MnOF in P41212 | r2SCAN+rVV10 | ΔHf: -2.48 eV atom⁻¹
trigonal MnCrTe2 in P-3m1 | r2SCAN meta-GGA | ΔHf: -0.42 eV atom⁻¹
tetragonal Li3AgS2 in I-42d | r2SCANh | ΔHf: -1.18 eV atom⁻¹
hexagonal RbCdAs in P-6m2 | r2SCAN+rVV10 | ΔHf: -0.50 eV atom⁻¹